Simulation summary

At the HSE06 + transition-state theory with a kT/h prefactor level, dangling bond on a silicon atom with two Si and one O nearest neighbors, in the vicinity of the HfSiO4/Si(001) interface (0.7 Å into the Si from interface 1, the upper (001) face of Si against HfSiO4, total charge -1, reaction: Si-H + H in a bond of the channel → bare Si + H2) (remark: one path at one site in one model; the bonds that change differ from those named; the reactants have a lower arrangement; this method missed its lab check) shows a log10 of the zero-point-corrected forward rate per second (at 125 °C) of 2.5 and a log10 of the zero-point-corrected forward rate per second (at 400 °C) of 7.0. According to HSE06 + transition-state theory with a kT/h prefactor, a regular Si-O bond near the interface of SiO2 on Si(001) (0.7 Å into the amorphous SiO2 from interface 1, total charge 0, reaction: among the atoms of Si-O + HF, a step that breaks F-H and forms Si-F and O-H) (remark: one path at one site in one model; a more direct path may be much lower; the reactants have a lower arrangement; not checked against measurements) has a log10 of the zero-point-corrected forward rate per second (at 125 °C) of 2.5 and a log10 of the zero-point-corrected forward rate per second (at 400 °C) of 7.0.